Task: estimate the GGA-PBEsol result for In3MgBa (I-4m2, No. 119).
Answer: ρλ figure of merit for c-axis transport 36.34 10⁻¹⁶ Ω m²

Q: What does r²SCAN give for ordered Sn0.5Si0.5HfO4 (C2/m, No. 12)?
A: The min. optical phonon freq. at Γ (imag. as negative) is 67.60 1/cm.

Q: What does MS0 give for K4SeSO6 (P3m1) (-3% biaxial strain in the (0001) plane, other dimensions held)?
A: The calculated energy gap is 4.98 eV.

Q: What does PET-MAD-S 1.6 (machine-learned potential) give for AlGaScN3 (P3m1, No. 156)?
A: The modulus of rigidity (Hill average) is 149.6 GPa, the isotropic Young's modulus in the Voigt–Reuss–Hill (VRH) scheme is 370.7 GPa, the elastic stiffness constant C11 is 485.7 GPa, the elastic stiffness constant C12 is 140.7 GPa, the elastic stiffness constant C13 is 85.26 GPa and the elastic stiffness constant C33 is 534.6 GPa.